intermetallic Mg3Au12In (space group P4/mmm), neutral gold vacancy (site 5 of 5), 32-atom supercell, referenced to the pure elements
functional: DFT-r2SCAN
formation energy E_f: 0.32 eV

Si7C5 (space group Pm), neutral carbon vacancy (site 5 of 5), supercell size: 24 atoms, chemical potential limit: C-rich
functional: PET-OMAD-S (machine-learned potential)
formation energy E_f: 1.34 eV

HfTa2Nb3N6 (space group P-6m2), neutral N interstitial, 48-atom cell, from the pure elements
functional: AM05
remark: doubtful: it includes the strain energy of another functional's geometry
formation energy E_f: 3.59 eV

intermetallic Sc4Pt2AgZn (space group R-3m), neutral scandium-on-platinum antisite, 32-atom supercell, referenced to the pure elements
functional: r²SCAN+SOC
formation energy E_f: 3.57 eV